Simulation summary

We ran r2SCAN meta-GGA on Tc_i in diamond cubic silicon in Fd-3m, no. 227 (in its lowest form at each charge) and found that its isotropic elastic dipole in charge state +1 with the Fermi level at the VBM (positive for lattice expansion) is 1.2 eV.